Zr$_3$Al$_3$N (Fd$\bar{3}$m, No. 227) by r2SCAN => net spin moment 0.00 Bohr magnetons per atom
Ru3Al2B2 (Cmmm) by r2SCAN => bulk elastic modulus 252 GPa
Zn5SeS4 (I-4) by HSE06 => calculated minimum direct energy gap 3.21 eV
Li$_3$ZnAl$_2$ (P2$_1$/m, No. 11) by r2SCAN => atomic volume 15.0 Å³/atom
La2OS2 (P21/c) by r2SCAN => D$_{calc}$ 5.22 g/cm³, energy relative to competing phases -2 meV per atom, cohesive energy per atom 6.32 eV/atom
BeGeAsP (Cc, No. 9), temperature: 300, mass of: As, mass: 31.0 by Boltzmann equation in r²SCAN, with As's mass set to 31 => share of κ$_{lat}$ due to interband phonon tunnelling at 300 K (r2SCAN, Boltzmann equation, mass substitution on one element) 0.13 %, r2SCAN BTE 4ph share of heat-carrying phonon scattering at T = 300 K with mass substitution on one element 5.2 %, phonon mean free path at 50% cumulative lattice thermal conductivity at 300 K (BTE, r2SCAN, one element's mass changed) 385.0 nm, lattice thermal conductivity along the a axis at 300 K from the Boltzmann transport equation in r2SCAN with the atomic mass of one element changed 49.75 W/m-K, κ$_l$,b (300 K, BTE, r2SCAN, mass substitution on one element) 52.13 W/m-K, κ$_L$ along c at 300 K (r2SCAN BTE, mass of one atomic species changed) 51.26 W/m-K
Cu$_2$ZnSiSe$_3$S (Cm, No. 8) by strained cells' levels (r²SCAN, without spin-orbit coupling) => DP constant for holes 1.7 eV
TiSn$_2$O$_6$ (P4$_2$/mnm, No. 136) by r²SCAN+rVV10 => calculated minimum direct energy gap 2.24 eV